First-principles data

formula; symmetry; case; functional; remark; result
Ga3AlP4; P-43m; interstitial Ta, an ordered alloy; r2SCAN with HSE06 band edges; a lower state may be missing; "zero-phonon transition energy for electron capture by the q = +2 defect 1.29 eV; lattice relaxation energy for electron capture by the +2 charge state 0.14 eV; average phonon energy for electron capture in charge state +2 29 meV; lower-bound Huang-Rhys factor for capture of an electron by the defect with charge +2 4.9; classical ΔE_b for nonradiative electron capture at charge +2 2.33 eV; free-to-bound emission linewidth at 300 K (electron capture in charge state +2) 0.21 eV"
orthorhombic silicon carbodiimide nitride; Aea2; C-site Nb (NbC); r2SCAN with HSE06 band edges; "a charge may not be stable; this method missed its lab check on levels"; "zero-phonon line (ZPL) for hole capture at q = 0 3.23 eV; lattice relaxation energy for hole capture by the 0 charge state 1.71 eV; mean phonon energy ħω for hole capture at q = 0 84 meV; lower limit of the Huang-Rhys parameter for hole capture at q = 0 20.2; crossing-point barrier for nonradiative multiphonon hole capture by the center in charge state 0 0.34 eV; emission bandwidth at 300 K for hole capture by a center of charge 0 0.93 eV"
cubic InAl3As4; P-43m; Al-site Ni (NiAl), an ordered alloy; r2SCAN with HSE06 band edges; this method missed its lab check on levels; "zero-phonon transition energy for electron capture by the q = 0 defect 1.51 eV; lattice relaxation energy for electron capture by the 0 charge state 0.21 eV; average phonon energy for electron capture in charge state 0 23 meV; lower-bound Huang-Rhys factor for capture of an electron by the defect with charge 0 9.1; classical ΔE_b for nonradiative electron capture at charge 0 2.07 eV; free-to-bound emission linewidth at 300 K (electron capture in charge state 0) 0.25 eV"
cubic Mg3CdTe4; P-43m; Cd-site Cu (CuCd), an ordered alloy; r2SCAN+rVV10 with HSE06 band edges; this method missed its lab check on levels; "zero-phonon transition energy for electron capture by the q = 0 defect 1.86 eV; lattice relaxation energy for electron capture by the 0 charge state 0.22 eV; average phonon energy for electron capture in charge state 0 25 meV; lower-bound Huang-Rhys factor for capture of an electron by the defect with charge 0 8.8; classical ΔE_b for nonradiative electron capture at charge 0 3.04 eV; free-to-bound emission linewidth at 300 K (electron capture in charge state 0) 0.26 eV"
trigonal tellurium; P3121; Ru interstitial (Ru_i); DD-RSH-CAM; "an unsure finite-size correction; a lower state may be missing; a charge may not be stable; this method missed its lab check on levels"; zero-phonon transition energy for electron capture by the q = +1 defect 0.23 eV
magnesium aluminate spinel; -; Mg-site Sb (SbMg); HSE06 hybrid DFT; -; "zero-phonon transition energy for electron capture by the q = +2 defect 4.42 eV; lattice relaxation energy for electron capture by the +2 charge state 1.31 eV; average phonon energy for electron capture in charge state +2 90 meV; lower-bound Huang-Rhys factor for capture of an electron by the defect with charge +2 14.6; classical ΔE_b for nonradiative electron capture at charge +2 1.84 eV; PL peak position for radiative electron capture by the +2 charge state 3.11 eV"
cubic boron nitride; -; N-site Br (BrN); r2SCAN with HSE06 band edges; an unsure finite-size correction; "zero-phonon line (ZPL) for hole capture at q = +1 4.55 eV; lattice relaxation energy for hole capture by the +1 charge state 1.23 eV; mean phonon energy ħω for hole capture at q = +1 106 meV; lower limit of the Huang-Rhys parameter for hole capture at q = +1 11.6; crossing-point barrier for nonradiative multiphonon hole capture by the center in charge state +1 2.24 eV; emission bandwidth at 300 K for hole capture by a center of charge +1 0.87 eV"
rhombohedral BaTiO3; R3m; Pt on Ti's site; DD-RSH-CAM; -; "zero-phonon line (ZPL) for hole capture at q = -1 3.22 eV; lattice relaxation energy for hole capture by the -1 charge state 1.49 eV; mean phonon energy ħω for hole capture at q = -1 72 meV; lower limit of the Huang-Rhys parameter for hole capture at q = -1 20.7; crossing-point barrier for nonradiative multiphonon hole capture by the center in charge state -1 0.50 eV; luminescence peak if a centre of charge -1 captures a hole radiatively 1.73 eV"
monoclinic GaAl7N8; Cm; Al-site K (KAl), an ordered alloy, on the 2a site with 4 N neighbours at a mean 1.90 Å; r2SCAN with HSE06 band edges + a polaron self-interaction correction; a lower state may be missing; "zero-phonon transition energy for electron capture by the q = -1 defect 2.62 eV; lattice relaxation energy for electron capture by the -1 charge state 0.73 eV; average phonon energy for electron capture in charge state -1 71 meV; lower-bound Huang-Rhys factor for capture of an electron by the defect with charge -1 10.3; classical ΔE_b for nonradiative electron capture at charge -1 1.21 eV; free-to-bound emission linewidth at 300 K (electron capture in charge state -1) 0.57 eV"
cadmium telluride; -; Cd-site Rh (RhCd); DD-RSH-CAM; may be too deep; "zero-phonon line (ZPL) for hole capture at q = -1 1.40 eV; lattice relaxation energy for hole capture by the -1 charge state 0.25 eV; mean phonon energy ħω for hole capture at q = -1 13 meV; lower limit of the Huang-Rhys parameter for hole capture at q = -1 19.5; crossing-point barrier for nonradiative multiphonon hole capture by the center in charge state -1 1.29 eV; luminescence peak if a centre of charge -1 captures a hole radiatively 1.14 eV"
cubic MgZn3Se4; P-43m; Mg-site Ru (RuMg), an ordered alloy; DD-RSH-CAM; -; "zero-phonon line (ZPL) for hole capture at q = -1 2.48 eV; lattice relaxation energy for hole capture by the -1 charge state 0.21 eV; mean phonon energy ħω for hole capture at q = -1 26 meV; lower limit of the Huang-Rhys parameter for hole capture at q = -1 7.9; crossing-point barrier for nonradiative multiphonon hole capture by the center in charge state -1 6.30 eV; luminescence peak if a centre of charge -1 captures a hole radiatively 2.27 eV"
trigonal yttrium oxyfluoride; -; Y-site Ni (NiY); r2SCAN with HSE06 band edges; this method missed its lab check on levels; "zero-phonon transition energy for electron capture by the q = 0 defect 4.27 eV; lattice relaxation energy for electron capture by the 0 charge state 1.27 eV; average phonon energy for electron capture in charge state 0 63 meV; lower-bound Huang-Rhys factor for capture of an electron by the defect with charge 0 20.2; classical ΔE_b for nonradiative electron capture at charge 0 1.76 eV; free-to-bound emission linewidth at 300 K (electron capture in charge state 0) 0.73 eV"
AlSb; F-43m; Ir on Al's site; DD-RSH-CAM; -; "zero-phonon line (ZPL) for hole capture at q = -1 0.95 eV; lattice relaxation energy for hole capture by the -1 charge state 0.16 eV; mean phonon energy ħω for hole capture at q = -1 27 meV; lower limit of the Huang-Rhys parameter for hole capture at q = -1 6.1; crossing-point barrier for nonradiative multiphonon hole capture by the center in charge state -1 0.93 eV; luminescence peak if a centre of charge -1 captures a hole radiatively 0.78 eV"
cubic InAl3P4; P-43m; In-site Pd (PdIn), an ordered alloy; r2SCAN with HSE06 band edges; -; "zero-phonon transition energy for electron capture by the q = 0 defect 1.20 eV; lattice relaxation energy for electron capture by the 0 charge state 0.20 eV; average phonon energy for electron capture in charge state 0 36 meV; lower-bound Huang-Rhys factor for capture of an electron by the defect with charge 0 5.6; classical ΔE_b for nonradiative electron capture at charge 0 1.22 eV; free-to-bound emission linewidth at 300 K (electron capture in charge state 0) 0.26 eV"
YAG (Y3Al5O12); Ia-3d; Fe on Y's site; HSE06 hybrid DFT; this method missed its lab check on levels; "zero-phonon transition energy for electron capture by the q = 0 defect 3.20 eV; lattice relaxation energy for electron capture by the 0 charge state 1.10 eV; average phonon energy for electron capture in charge state 0 71 meV; lower-bound Huang-Rhys factor for capture of an electron by the defect with charge 0 15.5; classical ΔE_b for nonradiative electron capture at charge 0 0.99 eV; PL peak position for radiative electron capture by the 0 charge state 2.09 eV"
alpha-bismuth selenide; -; Pd interstitial (Pd_i); DD-RSH-CAM; "a lower state may be missing; this method missed its lab check on levels"; "zero-phonon line (ZPL) for hole capture at q = 0 0.56 eV; lattice relaxation energy for hole capture by the 0 charge state 0.72 eV"